r²SCAN predicts that Sc2BAs3O12(0001) in P6_3/m has a γ_surf of 0.9 J m⁻². r²SCAN predicts that Nb4Ag3S8 in P6_3mc has an enthalpy of formation of -1.0 eV per atom. r2SCAN+rVV10 gives WNbCsO5F2(001) in P1 a γ_surf of 0.2 J m⁻². r²SCAN gives TaAsO4 in Pna2_1 a shear modulus G of 61 GPa and a modulus of elasticity in tension of 143 GPa.